First-principles data

formula; space group; functional; density of states within about 0.4 eV of the Fermi level [states/eV per atom]
Ni5Cu6; C2/m; DFT-r2SCAN; 1.097